First-principles data

With r2SCAN+rVV10 with HSE06 band edges, we obtain for P21/m MoTe2(001) on C2/c SrSiO3(10-1) (remark: this method failed a lab check: a barrier's change between two metals on one substrate) an electron barrier of 2.74 eV and a hole barrier of 3.71 eV.
Calculations on amorphous NbTaO₅ deposited on InP with dielectric-dependent PBE0 (remark: a learned potential made the glass; this method failed its lab check) yield a calculated insulator gap of 5.088 eV.
With r2SCAN+rVV10, we obtain for a film of rhombohedral KPrS₂(101̄4) on monoclinic ScTaO₄(110) a work of separation of 0.72 J/m², a shortest distance across of 2.22 Å and an interface dipole of -0.34 eV.
Calculations on WRh₃ on Si(111) with r2SCAN meta-GGA yield an interface energy of -1.19 J/m².
With r2SCAN+rVV10, we obtain for W(110) on Si2N2O(010) (sinoite structure) (remark: this method failed its lab check) a work of separation of 2.77 J/m², a work of adhesion (at most twice the metal's surface energy) of 2.77 J/m² and a contact angle of 107 degrees.
With r2SCAN with HSE06's opening, we obtain for amorphous SiO₂/largely crystalline HfO₂ with a layer of Mg-W oxide containing 50% Mg and 50% W (remark: a learned potential made the glass) a calculated slab gap of 3.778 eV.
Calculations on I-42d AgInS2(103) on I-42d CuAlTe2(103) with r2SCAN+rVV10 (remark: not checked against measurements) yield a valence offset (film less substrate) of -0.84 eV and a conduction offset (film less substrate) of -1.61 eV.
Calculations on a film of cubic Mo(110) on cubic Ba₂MgWO₆(110) with r2SCAN+rVV10 yield a shortest distance across of 2.17 Å and an interface dipole of 1.44 eV.